Hf4 N6 Nb1 W1 (Amm2, #38); rMS-RPBEl (remark: doubtful: it includes the strain energy of another functional's geometry); formation energy: -1.20 eV atom⁻¹
Co$_2$NbTiSi$_4$ (P$\bar{4}$m2, #115); RPA@r²SCAN; formation energy: -0.29 eV atom⁻¹
Ga$_3$Cu$_4$MgCa$_2$ (P$\bar{4}$m2, #115); r²SCAN+SOC; formation energy: -0.29 eV atom⁻¹
PbPd$_5$Sb (P4/mmm, #123); TM (remark: doubtful: it includes the strain energy of another functional's geometry); formation energy: -0.36 eV atom⁻¹
AuNi$_4$Pt$_5$ (P4/mmm, #123); r²SCAN+rVV10 (remark: doubtful: it includes the strain energy of another functional's geometry); formation energy: -0.09 eV atom⁻¹
ordered Sn$_{0.75}$Si$_{0.75}$Ge$_{0.5}$C (Pmm2, #25); DFT-PBEsol; formation energy: 0.28 eV atom⁻¹
AsSbSeTe$_2$ (R3m, #160); PET-OMat-S+D3(BJ) (machine-learned potential); formation energy: -0.09 eV atom⁻¹
Zn$_3$Sn$_2$CuO$_6$ (P4mm, #99); r²SCAN+D3(BJ); formation energy: -1.14 eV atom⁻¹
PuIn (P4/mmm); DFT-PBEsol; formation energy: -0.38 eV atom⁻¹
Ga$_2$NP (Cm, #8); SCAN (remark: doubtful: it includes the strain energy of another functional's geometry); formation energy: -0.35 eV atom⁻¹
NbSTe (Cm); rVV10; formation energy: -0.75 eV atom⁻¹
Cd$_3$STe$_2$ (Imm2, #44); WC; formation energy: -0.41 eV atom⁻¹